{"compound": "Ba2ZrSnO6", "space_group": "Fm-3m", "method": "rigid-ion Morse (force field)", "remark": "doubtful: the cell and its end members may not have kept one structure", "E_mix (ref. BaZrO3 and BaSnO3, both I4/mcm) [meV per atom]": -0.746}